Zn(NH3)3(OH)⁺ (aq), tetrahedral, singlet | ωB97M-V/SMD//B3LYP-D4 with no outer waters | Zn–N(ammine) Wiberg bond order: 0.17 | Wiberg index for the zinc–hydroxide bond: 0.23